Simulation summary

1. first intermediate in the aqueous cleavage of the Si-Si bond of SiH3-SiH3 (a cluster model of silicon) by OH⁻, no further explicit waters, etchant at 1 mol/L, associative path; at this point: adduct: B3LYP-D4/C-PCM d(Si–Si) for the bond to the leaving group 2.565 angstrom, Si–O bond distance (new bond) 1.802 angstrom, ∠(new ligand–central atom–leaving group) 177 degrees
2. the second transition state in the aqueous cleavage of the Si-Si bond of SiH(OSiH3)(SiH3)-SiH3 (a cluster model of silicon's native oxide) by OH⁻ with N(CH3)4⁺, 3 further explicit waters, etchant at 1 mol/L, its parts already together, associative path; at this point: Si-Si breaks: B3LYP-D4/C-PCM d(Si–Si) for the bond to the leaving group 3.468 angstrom, magnitude of the imaginary vibrational frequency 49 cm⁻¹
3. the first transition state in the aqueous cleavage of the Si-Si bond of SiH3-SiH3 (a cluster model of silicon) by HF2⁻, 4 further explicit waters, etchant at 1 mol/L, associative path; at this point: Si-F forms: B3LYP-D4/C-PCM d(Si–Si) for the bond to the leaving group 2.337 angstrom, magnitude of the imaginary vibrational frequency 78 cm⁻¹, bond-forming Si–F distance 2.246 angstrom, attack angle relative to the bond to the leaving group 77 degrees
4. second transition state in the aqueous oxidation of the Si-Si bond of SiHF-Si on an edge of a ten-atom cage cut from silicon and capped with H, as on a (100) face (a cluster model of silicon) by ClO⁻, 3 further explicit waters, etchant at 1 mol/L, multistep oxidation; at this point: Si-O forms, Si-Si breaks and O-Cl breaks: B3LYP-D4/C-PCM d(Si–Si) for the bond to the leaving group 2.451 angstrom, magnitude of the imaginary vibrational frequency 353 cm⁻¹